Task: estimate the HSE06 + SOC result for a ZnxCd1−xSe (x = 0.3125)/Zn0.375Cd0.5Mg0.125Se heterostructure, strained to Zn0.375Cd0.625Se (001).
Answer: conduction band offset of Zn0.375Cd0.5Mg0.125Se with respect to Zn0.3125Cd0.6875Se 0.181 eV, valence band offset of Zn0.3125Cd0.6875Se with respect to Zn0.375Cd0.5Mg0.125Se 0.115 eV, computed band gap of Zn0.3125Cd0.6875Se 1.57 eV and computed band gap of Zn0.375Cd0.5Mg0.125Se 1.87 eV